Simulation summary

CaEu₅Ga₂Zn₄ (space group I4/mmm) by PBEsol → mixing energy relative to Ca₃Zn₂Ga and Eu₃Zn₂Ga in the P4/mmm structure -1.773 meV per atom, ν (Hill average) 0.236, polycrystalline longitudinal sound velocity 3.341 km s⁻¹, polycrystalline shear wave velocity 1.964 km s⁻¹, Debye temperature derived from elastic moduli 224.1 K